Computed values

r2SCAN+rVV10 run on polar orthorhombic (Pca21) HfO2 with La on 3.12% of the cation sites, Gd on 3.12% of the cation sites and compensating vacancies on 1.56% of the O sites, stress-free, one quasi-random Hf30LaGdO63 cell, single domain, axis 1 the long one and 3 along the polarization as counted from fluorite (remark: not checked against measurements) finished: e33 = -1.52 C/m², e31 = -1.46 C/m², e32 = -1.60 C/m², e15 = -0.22 C/m², e24 = 0.58 C/m²
HSE06 run on Ca-Si co-doped wurtzite GaN with 12.5% Ca and 12.5% Si on the cation sites, stress-free, one quasi-random Ga36Ca6Si6N48 cell, single domain (remark: not checked against measurements) finished: e33 = 0.82 C/m², e31 = -0.34 C/m², e15 = -0.30 C/m², effective thin-film piezoelectric coefficient e31,f = -0.60 C/m²
PBEsol run on polar orthorhombic (Pca21) Hf0.5Zr0.5O2, (101) film at -1% biaxial strain, one quasi-random Hf16Zr16O64 cell, single domain, axis 1 the long one and 3 along the polarization as counted from fluorite (remark: not checked against measurements) finished: e33 = -1.57 C/m², e31 = -1.43 C/m², e32 = -1.72 C/m², e15 = -0.23 C/m², e24 = 0.71 C/m²
r2SCAN run on wurtzite AlN with B on 16.7% of the cation sites, (0001) film at -2% biaxial strain, one quasi-random Al40B8N48 cell, single domain (remark: not checked against measurements; linear only in small strains; functionals disagree widely) finished: e33 = -0.60 C/m²